Simulation summary

r2SCAN+rVV10 with HSE06 band edges predicts that monolayer TiNBr stacked on monolayer PtTeS has an electron barrier from the lower sheet into the upper of -0.0815 eV.